First-principles data

compound; space group; theory; remark; magnetic moment per atom [μB per atom]
monoclinic PtMo2O8; P2/c; DFT-HSE06; -; 0.00
orthorhombic Ca3HfSnO7; Pmc2_1; DFT-r2SCAN; -; 0.00
cubic TlCu4Au3O12; Im-3; DFT-r2SCAN; -; 0.00
orthorhombic Hg5Ga16Ge3As24; Pmm2; DFT-r2SCAN; -; 0.00
AcGe3; R-3m; DFT-r2SCAN; -; 0.00
triclinic MgAs2O5; P-1; DFT-r2SCAN; -; 0.00
tetragonal SrTe2; I4/mcm; r²SCAN+rVV10; -; 0.00
tetragonal HgIn2SnS6; I4_1/amd; DFT-r2SCAN; -; 0.00
cubic La3AlBr3; I4_132; r²SCAN+rVV10; -; 0.00
pyrochlore lanthanum dititanate; -; DFT-r2SCAN; -; 0.00
Ti7SnNb4O26; P2/m; DFT-r2SCAN; -; 0.00
cubic Ni16CuGa15; Fm-3m; DFT-r2SCAN; -; 0.00
trigonal Mg7In2; P-31m; DFT-r2SCAN; -; 0.00
MgVO2; R-3m; DFT-r2SCAN; -; 0.00
triclinic Ca15PtSn16O48; P1; B3LYP; -; 0.00
tetragonal LaRu2Si2; I4/mmm; DFT-r2SCAN; -; 0.00
La2AlRhO6; R-3; DFT-r2SCAN; -; 0.00
Sb3Te4; R-3m; r²SCAN+D4; -; 0.00
YTa26C27; Fm-3m; DFT-r2SCAN; -; 0.00
tetragonal Ba6Al2O9; I4/m; r²SCAN+rVV10; -; 0.00
trigonal KSr2NClF; P3m1; HSEsol; -; 0.00
tetragonal K2Cu2HfTe4; P4_2/mcm; DFT-r2SCAN; -; 0.00
Ga7Te8Cl5; P1; r²SCAN+rVV10; -; 0.00
tetragonal La6Pt4Sn3; I4/mcm; DFT-r2SCAN; -; 0.00
orthorhombic Ca2TiO4; Pbca; DFT-r2SCAN; -; 0.00
cubic TiRe24Ga4; I-43m; DFT-r2SCAN; -; 0.00
triclinic HoSbO4; P-1; r²SCAN+rVV10; 4f moments left out; 0.00
TlBi4In7S18; Pm; DFT-r2SCAN; -; 0.00
trigonal Hf2Ru5Ga2; P-3m1; DFT-r2SCAN; the magnetic order is undecided; 0.00
orthorhombic Mn3Fe2Ge2Si; Cmcm; DFT-r2SCAN; -; 1.76
tetragonal GaTh2N2; P4/nmm; DFT (LDA); -; 0.00
triclinic KNaPd2P4; P-1; DFT-r2SCAN; -; 0.00